Within a collision-limit estimate on ωB97M-V//PBE0-D3(BJ), the gas-phase reaction TaF4Cl → TaF4 + Cl (remark: not checked against measurements) is found to have an upper limit of log10 k∞ (k∞ in s⁻¹) at 200 °C of -28.3, an upper limit of log10 k∞ (k∞ in s⁻¹) at 300 °C of -20.4 and an upper limit of log10 k∞ (k∞ in s⁻¹) at 400 °C of -14.8.
the gas-phase reaction Mg(acac)2(NCMe) → Mg(acac)2 + MeCN (NCMe: acetonitrile, acac: acetylacetonato) was studied in a collision-limit estimate on PBE0-D3(BJ) (remark: not checked against measurements; at the collision or kT/h limit), where its upper limit of log10 k∞ (k∞ in s⁻¹) at 200 °C equals 13.0.